First-principles data

KSn2Br5 [I4/mcm, tetragonal]
functional: r²SCAN+rVV10
phonon contribution to the Helmholtz free energy (T = 50 K): 14 meV per atom
phonon contribution to the Helmholtz free energy (T = 100 K): 4 meV per atom
phonon contribution to the Helmholtz free energy (T = 200 K): -31 meV per atom
phonon contribution to the Helmholtz free energy (T = 298 K): -77 meV per atom
phonon contribution to the Helmholtz free energy (T = 600 K): -265 meV per atom
phonon contribution to the Helmholtz free energy (T = 1000 K): -575 meV per atom

SrAgF5 [C2/c, monoclinic]
functional: r²SCAN
phonon contribution to the Helmholtz free energy (T = 50 K): 41 meV per atom
phonon contribution to the Helmholtz free energy (T = 100 K): 37 meV per atom
phonon contribution to the Helmholtz free energy (T = 200 K): 20 meV per atom
phonon contribution to the Helmholtz free energy (T = 298 K): -7 meV per atom
phonon contribution to the Helmholtz free energy (T = 600 K): -131 meV per atom
phonon contribution to the Helmholtz free energy (T = 1000 K): -353 meV per atom